optB88-vdW//rev-vdW-DF2 gives adsorbed WO2F on Si-terminated tetragonal WSi2(112) (remark: the same calculation in rev-vdW-DF2 missed its lab check on binding energies) a harmonic free energy of adsorption at 10 Pa (200 °C) of -3.03 eV, a harmonic free energy of adsorption at 10 Pa (300 °C) of -2.73 eV and a harmonic free energy of adsorption at 10 Pa (400 °C) of -2.43 eV.
rev-vdW-DF2 predicts that RuF3 adsorbed on Al-terminated RuAl(100) (remark: this method missed its lab check on binding energies; some starts fell apart, so it may be short-lived) has a harmonic free energy of adsorption at 10 Pa (200 °C) of -5.05 eV, a harmonic free energy of adsorption at 10 Pa (300 °C) of -4.74 eV and a harmonic free energy of adsorption at 10 Pa (400 °C) of -4.44 eV.
r2SCAN+rVV10//rev-vdW-DF2 gives HCOOH adsorbed on the Mo(110) surface (remark: the same calculation in rev-vdW-DF2 missed its lab check on binding energies) a harmonic free energy of adsorption at 10 Pa (200 °C) of -0.61 eV, a harmonic free energy of adsorption at 10 Pa (300 °C) of -0.34 eV and a harmonic free energy of adsorption at 10 Pa (400 °C) of -0.07 eV.
optB88-vdW//rev-vdW-DF2 predicts that HCl(ads) on Al-terminated CuAl2(001), θ phase (remark: the same calculation in rev-vdW-DF2 missed its lab check on binding energies; some starts fell apart, so it may be short-lived) has a harmonic free energy of adsorption at 10 Pa (200 °C) of 0.71 eV, a harmonic free energy of adsorption at 10 Pa (300 °C) of 0.90 eV and a harmonic free energy of adsorption at 10 Pa (400 °C) of 1.10 eV.